{"compound": "orthorhombic CoBi2SbO8", "space_group": "Cmmm, orthorhombic", "method": "r²SCAN+U", "elastic tensor component C11 [GPa]": 300, "elastic tensor component C12 [GPa]": 15.3, "elastic tensor component C13 [GPa]": 153, "elastic tensor component C22 [GPa]": 360, "elastic tensor component C23 [GPa]": 88.7, "elastic tensor component C33 [GPa]": 313}
{"compound": "monoclinic Zr2Mg3Sc", "space_group": "C2/m, monoclinic", "method": "r2SCAN", "mean atoms-in-molecules (AIM) basin volume for Sc [Å³]": 16.7, "mean atoms-in-molecules (AIM) basin volume for Mg [Å³]": 16.3, "mean atoms-in-molecules (AIM) basin volume for Zr [Å³]": 34.4}
{"compound": "tetragonal Al5Y4La", "space_group": "P4/mmm, tetragonal", "method": "r2SCAN", "ρλ product along the least favorable axis [×10⁻¹⁶ Ω m²]": 47.1}
{"compound": "monoclinic TiBa2S4", "space_group": "P2_1/c, monoclinic", "method": "r²SCAN+rVV10", "hole effective mass along the b axis [m0]": 1.9, "hole band mass in a direction inclined at 2° to [100] [m0]": 2.4, "mh at 2° to the (001) plane normal [m0]": 37}
{"compound": "monoclinic Ir2Ru3La8", "space_group": "C2/m, monoclinic", "method": "r2SCAN", "electronic density of states N(EF) with SO coupling [per eV per atom]": 0.34, "cohesive energy including spin-orbit coupling [eV/atom]": 5.18}
{"compound": "triclinic C8H10KNO6S", "space_group": "P-1, triclinic", "method": "HSE06", "calculated smallest direct band-gap energy Eg,dir [eV]": 4.72, "calculated band gap with SOC [eV]": 4.65}
{"compound": "triclinic C22H34Co2N2O20", "space_group": "P-1, triclinic", "method": "r²SCAN+rVV10", "mean atoms-in-molecules (AIM) basin volume for N [Å³]": 10.4, "mean atoms-in-molecules (AIM) basin volume for H [Å³]": 3.5, "mean atoms-in-molecules (AIM) basin volume for Co [Å³]": 9.8, "mean atoms-in-molecules (AIM) basin volume for C [Å³]": 8.1, "mean atoms-in-molecules (AIM) basin volume for O [Å³]": 16.8}
{"compound": "orthorhombic In3Pt5", "space_group": "Cmmm, orthorhombic", "method": "r2SCAN", "ħω_p [eV]": 4.81, "vF,rms [×10⁵ m/s]": 7.04, "ρ0λ product [×10⁻¹⁶ Ω m²]": 16.3, "smallest principal plasma frequency [eV]": 3.65, "largest intraband plasma frequency [eV]": 5.54, "resistivity–mean free path product along the best axis [×10⁻¹⁶ Ω m²]": 12.6}
{"compound": "monoclinic DyTb2K3Se6", "space_group": "C2/m, monoclinic", "method": "r²SCAN+rVV10 shifted to the HSE06 gap", "long-wavelength limit of the optical refractive index n∞": 2.28, "optical dielectric constant": 5.21, "index of refraction at 589 nm": 2.43, "long-wavelength birefringence": 0.127, "birefringence Δn at 589 nm": 0.175, "Abbe number Vd": 11}
{"compound": "V6InAl", "space_group": "Pm-3", "method": "r2SCAN", "magnetic moment per atom [μB/atom]": 0.0}
{"compound": "Na3IrCl7", "space_group": "Cm", "method": "r²SCAN+rVV10", "energy separation between the spin-up and spin-down valence band maxima [eV]": 0.17, "opposite-spin CBM relative to the overall CBM [eV]": 2.26}
{"compound": "RaCe2CoS5", "space_group": "I4/mcm", "method": "r2SCAN", "formation energy from the elements [eV/atom]": -2.0}
{"compound": "tetragonal SnPd3Ca2Ge4", "space_group": "P-4m2, tetragonal", "method": "r2SCAN", "width of the energy range where the principal components of Re ε differ in sign [eV]": 0.00, "avg. Im ε_inter for λ from 800 to 2500 nm": 33}
{"compound": "trigonal PuAgCsCl6", "space_group": "P-31c, trigonal", "method": "r²SCAN+U", "magnetisation μ0M [T]": 0.14}
{"compound": "orthorhombic GaLa12Si5", "space_group": "Immm, orthorhombic", "method": "r2SCAN", "modulus of rigidity [GPa]": 21.3, "Young's modulus [GPa]": 54.9, "Poisson ratio": 0.29, "mass density [g/cc]": 5.75, "inverse volume compressibility [GPa]": 42.8, "universal anisotropy factor AU": 0.16}
{"compound": "hexagonal Ga3FeY3Ge2", "space_group": "P-62m, hexagonal", "method": "r2SCAN", "modulus of rigidity [GPa]": 60.4, "Young's modulus [GPa]": 147, "Poisson ratio": 0.22, "mass density [g/cc]": 6.43, "inverse volume compressibility [GPa]": 85.2, "universal anisotropy factor AU": 0.39}
{"compound": "orthorhombic vanadium disilicide", "space_group": "Fddd, orthorhombic", "method": "r2SCAN", "mean atoms-in-molecules (AIM) basin volume for V [Å³]": 9.7, "mean atoms-in-molecules (AIM) basin volume for Si [Å³]": 13.9}
{"compound": "orthorhombic AlTa3", "space_group": "Cmcm, orthorhombic", "method": "r2SCAN", "bulk modulus [GPa]": 189}
{"compound": "orthorhombic Zn3Ag5La2", "space_group": "Ibam, orthorhombic", "method": "r2SCAN", "EFG tensor eigenvalue Vzz for La [×10²¹ V/m²]": -2.12, "La-site field-gradient asymmetry parameter": 0.32, "magnitude of the La quadrupole coupling constant [MHz]": 10.6, "highest-frequency La NQR line [MHz]": 2.24}
{"compound": "hexagonal AuHf5Sb3", "space_group": "P6_3/mcm, hexagonal", "method": "r2SCAN", "number of electrons in occupied 5d states per Hf atom": 3.3, "occupied Hf 5d band centre relative to EF [eV]": -2.43, "number of electrons in occupied 5d states per Au atom": 9.5, "occupied Au 5d band centre relative to EF [eV]": -5.64, "number of electrons in occupied 5s states per Sb atom": 1.4, "occupied Sb 5s band centre relative to EF [eV]": -10.64}
{"compound": "tetragonal SnGa12Mg3", "space_group": "P4/mmm, tetragonal", "method": "r2SCAN", "density of electronic states at εF [per eV per atom]": 0.35}
{"compound": "cubic Rh2ScY", "space_group": "Fm-3m, cubic", "method": "r2SCAN", "ε1 at 633 nm": -4.1, "imaginary part of the dielectric function at 633 nm": 10}
{"compound": "tetragonal Ir3Si", "space_group": "I4/mcm, tetragonal", "method": "r2SCAN", "ħω_p [eV]": 2.56, "vF,rms [×10⁵ m/s]": 2.33, "ρ0λ product [×10⁻¹⁶ Ω m²]": 19.5, "smallest principal plasma frequency [eV]": 2.42, "largest intraband plasma frequency [eV]": 2.80, "resistivity–mean free path product along the best axis [×10⁻¹⁶ Ω m²]": 18.5}
{"compound": "rhombohedral AlSiP", "space_group": "R3m, rhombohedral", "method": "r2SCAN", "conduction-band density-of-states effective mass [m0]": 1.8, "effective DOS Nc (T = 300 K) [cm^-3]": 5.8e+19, "splitting between the lowest and second-lowest conduction bands [eV]": 0.23, "hole effective mass mh* [m0]": 0.56, "density-of-states mass md* for holes [m0]": 1.1, "NV (300 K) [cm^-3]": 2.7e+19}